{"compound": "Ba8PbGeP2", "space_group": "P4/mmm", "system": "2 + 2 superlattice", "method": "SG4", "computed band gap [eV]": 0.00}